First-principles data

With transition-state theory on r2SCAN+rVV10, we obtain for the reaction [C6H4S]H* + RuO4 → [C6H4S]ORuO2(OH)* at a full inhibitor layer of benzenethiol (bound by PhSH + NH2* → C6H5S* + NH3; 3.4 per nm²), less one molecule per cell, on amorphous Si$_{3}$N$_{4}$ with 4.3×10¹⁴ cm⁻² NH$_{2}$ and 4.3×10¹⁴ cm⁻² NH (supercell area 1.16 nm², p$_{gas}$ = 10 Pa) (remark: not checked against measurements; from a constrained structure, not a true saddle; its edge-sharing tetrahedra may be unusually reactive; one patch of a glass that a learned potential made; the slab has a lower form; the true top may be higher; with estimated vibrations) an Arrhenius activation energy of the reaction from the adsorbed state at 250 °C of 0.85 eV, a log10 of the prefactor of the reaction from the adsorbed state in s⁻¹ at 250 °C of 11.4, a log10 of the forward rate constant from the adsorbed state (s⁻¹) at 250 °C of 3.2, a log10(k$_{rev}$/s⁻¹) at 250 °C of -4.7 and a lg of the reactive collision probability at the surface at 250 °C of -7.7.